Calculated properties

Compound & Space group & Theory & Average volume per atom [Å³ per atom] \\
\hline
NaAgGa2S4 & I-4 & r2SCAN meta-GGA & 22.2 \\